DFT results

[HSE06] Si dangling bond (backed by three O) with added H near the interface of SiO2 on Si(001) (model 4), 3.8 Å into the amorphous SiO2 from interface 1 (remark: one site in one model; shallow levels aren't counted; a lower structure may be missing): stable charge across the gap of Si = 0.00 e